We ran DFT (PBE) on the (110) surface of zinc-blende CuCl (F-43m) (9.4 Å film) (remark: doubtful: it includes the strain energy of another functional's geometry) and found that its surface energy is -0.03 J/m2.
When indium metal(10-11) (R-3m) (film thickness 11.5 Å) is calculated with RPBE (remark: doubtful: it includes the strain energy of another functional's geometry), the surface energy is 0.23 J/m2. As measured, In (phase not stated) has a mean surface energy of 0.674 J/m² (high temperature, printed temperature unit doubtful).